Simulation summary

Rb<sub>2</sub>CuVO<sub>4</sub> (Pmn2<sub>1</sub>) / hybrid DFT (HSE06) / magnetic moment per atom: 0.00 μB per atom
TlBiS<sub>4</sub> (Ibca) / r2SCAN+rVV10 / magnetic moment per atom: 0.00 μB per atom
Sc<sub>3</sub>GaO (Pm-3m) / DFT (PBEsol) / magnetic moment per atom: 0.00 μB per atom
BaPr<sub>5</sub>P<sub>4</sub> (R-3m) / r2SCAN+rVV10 (remark: 4f moments left out) / magnetic moment per atom: 0.00 μB per atom
K<sub>2</sub>NaSbSe<sub>2</sub>S<sub>2</sub> (Fmm2) / r2SCAN+rVV10 / magnetic moment per atom: 0.00 μB per atom
Ba6Bi7O21 (R-3) / DFT (r2SCAN) / magnetic moment per atom: 0.00 μB per atom
Mn<sub>3</sub>CoB<sub>4</sub> (Pm) / DFT (r2SCAN) / magnetic moment per atom: 0.84 μB per atom
MgPdAs (F-43m) / DFT (PBEsol) / magnetic moment per atom: 0.00 μB per atom